compound & symmetry & method & result \\
\hline
orthorhombic Rb3Cu2Cl7 & Ccce, #68 & r²SCAN+U+rVV10 & field gradient Vzz (Cu) -12.1 ×10²¹ V/m²; field gradient's asymmetry (Cu) 0.02; quadrupole coupling size (Cu) 64.1 MHz; highest NQR line (Cu) 32.1 MHz \\
SrCaNi4 & F-43m & r²SCAN & log moment slope with log volume 5.57; hydrostatic bulk modulus 90.3 GPa \\
monoclinic CaSnO3 (calcium tin oxide) & P21/c, #14 & r²SCAN shifted to the HSE06 gap & onset of direct absorption at 1 per μm 4.36 eV; calculated onset above band gap 0.11 eV; onset of direct absorption at 10 per μm 5.30 eV; direct absorption at 589 nm 0.00 per μm; efficiency of an ideal solar cell 0.5 μm thick by direct absorption 0.0 % \\
KHg2-type SrAl2 & - & r²SCAN & mean interband ε2 from 800 to 2500 nm 25 \\
monoclinic K2PbUBr8 & P2/m, #10 & r²SCAN+U & mean Bader charge (K) 0.86 e; mean Bader charge (Pb) 1.24 e; mean Bader charge (U) 2.28 e; mean Bader charge (Br) -0.65 e \\
orthorhombic Ti4IrC2 & Cmcm, #63 & r²SCAN & electrons per atom (filled shells, Ti 3d) 2.8; band centre from the Fermi level (filled shells, Ti 3d) -2.31 eV; electrons per atom (filled shells, Ir 5d) 7.9; band centre from the Fermi level (filled shells, Ir 5d) -3.30 eV; electrons per atom (filled shells, C 2p) 3.4; band centre from the Fermi level (filled shells, C 2p) -3.10 eV \\
La6AsSe3S2 & C2/m & r²SCAN+rVV10 & nearest neighbours (La–S) 2.93 Å; nearest neighbours (La–As) 2.98 Å; nearest neighbours (La–Se) 3.05 Å \\
KNa3Cd4F12 & Im-3 & r²SCAN shifted to the HSE06 gap & refractive index at long wavelengths 1.46; electronic permittivity 2.15; refractive index at 589 nm 1.47; Abbe number 68; onset of direct absorption at 1 per μm 6.74 eV; calculated onset above band gap 1.38 eV \\
monoclinic NaYMnWO6 & P21, #4 & r²SCAN+U & mean electron effective mass 11.00 electron masses \\
CoO(SO4) & C2/c & HSE & calculated band gap 0.8 eV \\
rhombohedral NiRuF6 & R-3, #148 & r²SCAN+U & net magnetic moment 0.0 μB per atom \\
Cs3HoF6 & C2/m & r²SCAN & nearest neighbours (Ho–F) 2.16 Å; nearest neighbours (Cs–F) 2.90 Å \\
monoclinic SrCoWO6 & C2, #5 & r²SCAN+U & formation energy -2.1 eV per atom \\
monoclinic Sr2Cu2Al & C2/c, #15 & r²SCAN & interband ε2 (3 eV) 4.5; interband ε2 (5 eV) 4.5 \\
triclinic C18H14N2O3 & P-1, #2 & r²SCAN+rVV10 & nearest neighbours (H–N) 1.02 Å; nearest neighbours (C–H) 1.08 Å; nearest neighbours (C–O) 1.23 Å; nearest neighbours (C–N) 1.28 Å; nearest neighbours (C–C) 1.36 Å \\
orthorhombic La2RhSi & Amm2, #38 & r²SCAN & resistivity times mean free path along worst axis 30.4 ×10⁻¹⁶ Ω m² \\
orthorhombic Y3NiSi3 & Imm2, #44 & r²SCAN & nearest neighbours (Ni–Si) 2.20 Å; nearest neighbours (Si–Si) 2.46 Å; nearest neighbours (Y–Ni) 2.89 Å; nearest neighbours (Y–Si) 2.95 Å \\
orthorhombic Zr2GaTe & Cmcm, #63 & r²SCAN+rVV10 & states at the Fermi level 0.36 per eV per atom \\
Ba2CaSn2 & C2/m & r²SCAN & volume 39 Å³ per atom \\
Mn2RhPt & I4/mmm & r²SCAN & unscreened plasma energy of free electrons 3.86 eV; least unscreened plasma energy over polarisations 3.24 eV; lowest plasmon 21.73 eV; sunlight absorbed by an opaque piece 40 %; daylight through a 10 nm film 9 %; width of hyperbolic range 0.00 eV \\
rhombohedral Rb4LiNp3S8 & R-3m, #166 & HSE & calculated band gap 0.9 eV \\
trigonal LiPuSnCl6 & P-31c, #163 & r²SCAN+rVV10 & electron density of states mass 10 m_e; effective density of conduction states at 300 K 8.1e+20 per cm³; distance to the next conduction band of its spin 0.00 eV; distance to the conduction bottom of the other spin 1.52 eV; hole density of states mass 25 m_e; effective density of valence states at 300 K 3.2e+21 per cm³ \\
orthorhombic Y3MgIn2 & Cmmm, #65 & r²SCAN & unscreened plasma energy of free electrons 3.03 eV; least unscreened plasma energy over polarisations 2.22 eV; lowest plasmon 12.25 eV; plasmonic quality −ε1/ε2 at 633 nm 0.06; sunlight absorbed by an opaque piece 44 %; daylight through a 10 nm film 20 % \\
orthorhombic FrCuThTe3 & Cmcm, #63 & r²SCAN+rVV10 & energy above hull 0.0 meV/atom; density 6.78 g/cm³; formation energy with spin-orbit coupling -1.159 eV/atom \\
orthorhombic La3CuO6 & Cmc21, #36 & r²SCAN & electrons per atom (filled shells, O 2p) 4.8; band centre from the valence band top (filled shells, O 2p) -1.97 eV \\
rhombohedral Hg2SnBr2 & R-3m, #166 & r²SCAN+rVV10 & nearest neighbours (Sn–Br) 2.98 Å; nearest neighbours (Hg–Hg) 3.15 Å \\
fluorite-type samarium dihydride & - & r²SCAN & absorption of a small sphere in water (400 to 700 nm) 11 μm²/μm³; absorption of a small sphere in water (700 to 1350 nm) 27 μm²/μm³ \\
Ba2In6Ga3 & P-62m & r²SCAN & absorption of a small sphere in water (400 to 700 nm) 11 μm²/μm³; absorption of a small sphere in water (700 to 1350 nm) 3.1 μm²/μm³ \\
BiAlS2 & P3m1 & r²SCAN+rVV10 & states at the Fermi level 0.12 per eV per atom \\
orthorhombic La4Sb3As & Cmmm, #65 & HSE & calculated band gap 0.0 eV \\
orthorhombic YFeB2 & Pnma, #62 & r²SCAN & resistivity times mean free path along worst axis 105 ×10⁻¹⁶ Ω m² \\
AlHTe & P1 & r²SCAN+rVV10 & volume 26 Å³ per atom \\